rutile O2Sn in P42/mnm, V_O-V_Sn complex, charge -1, spin 1/2, about C1 symmetry, nucleus: Sn with 6 O at 1.97 to 2.10 Å, 5.04 Å from the atom with the most spin by HSE (remark: the isotropic part lacks core polarization) => a_iso(¹¹⁹Sn) 12.1 MHz, A_dip(¹¹⁹Sn) (A∥ = A_iso + 2A_dip) -0.85 MHz